Calculated properties

Formula  Symmetry  Functional  Orientationally averaged effective hole mass (harmonic average) [m_e]  G_Hill [GPa]  Young's modulus (Voigt–Reuss–Hill average) [GPa]  Second-order elastic constant C11 [GPa]  Second-order elastic constant C12 [GPa]
Zn3STe2  P63mc  DFT-PBEsol  0.218  25.12  65.54  89.82  40.56